DFT results

Sc10SbAs7Se2 (space group Pm)
functional: DFT-PBEsol
E_f: -1.45 eV atom⁻¹

Fe3Ni4Ga (space group I4/mmm)
functional: SevenNet-l3i5 (machine-learned potential)
E_f: -0.18 eV atom⁻¹

ZnHg2BiI3 (space group Pm)
functional: DFT-PBEsol
E_f: -0.30 eV atom⁻¹

Mg2RhIn (space group Cmcm)
functional: SCAN+rVV10
remark: doubtful: it includes the strain energy of another functional's geometry
E_f: -0.44 eV atom⁻¹

TiMoN (space group P4/nmm)
functional: PET-MAD-S 1.6 (machine-learned potential)
E_f: -1.25 eV atom⁻¹

Ba3TaNbTiO9 (space group P3m1)
functional: SevenNet-l3i5 (machine-learned potential)
E_f: -2.93 eV atom⁻¹

Y2ZnAl (space group Fm-3m)
functional: DFT-PBEsol
E_f: -0.41 eV atom⁻¹

Sb8Se5STe6 (space group Cm)
functional: r²SCAN+D3(BJ)
remark: doubtful: it includes the strain energy of another functional's geometry
E_f: -0.17 eV atom⁻¹

Nb3VCr2Co2 (space group I4mm)
functional: r²SCAN+rVV10
remark: doubtful: a missing or small moment may come from starting with too little spin, or none
E_f: 0.09 eV atom⁻¹

Ta4GeSi (space group P4/mcc)
functional: DFT (r2SCAN)
E_f: -0.47 eV atom⁻¹

Hf2Ta6SiGe3 (space group C2)
functional: r²SCAN-L
remark: doubtful: it includes the strain energy of another functional's geometry
E_f: -0.40 eV atom⁻¹

KAu3Sn3 (space group Pmmn)
functional: vdW-DF-C09
remark: doubtful: it includes the strain energy of another functional's geometry
E_f: -0.27 eV atom⁻¹